{"compound": "Lu₂Ti₂O₇ (lutetium titanate)", "space_group": "C2/m", "system": "Hf_Lu, substituted fraction x = 1/6", "method": "HSE06", "calculated widest gap near the Fermi level [eV]": 4.094, "calculated gap between filled and empty levels [eV]": 0.913, "net spin moment of the cell [μB]": 1, "largest spin moment on one atom [μB]": 0.327}
{"compound": "ReO₂F₃ (rhenium dioxide trifluoride)", "space_group": "P2₁/c", "method": "HSE06", "calculated widest gap near the Fermi level [eV]": 5.294, "calculated gap between filled and empty levels [eV]": 5.294}
{"compound": "CdHg₃Se₂Te₂", "space_group": "R3m", "system": "V_Hg⁰ (next to 4 Se), 32 atoms per supercell", "method": "HSE06", "calculated widest gap near the Fermi level [eV]": 0.423, "calculated gap between filled and empty levels [eV]": 0.000}
{"compound": "Cs₄RhO₄ (cesium rhodium oxide)", "space_group": "C2/m", "method": "LDA", "calculated widest gap near the Fermi level [eV]": 0.270, "calculated gap between filled and empty levels [eV]": 0.270}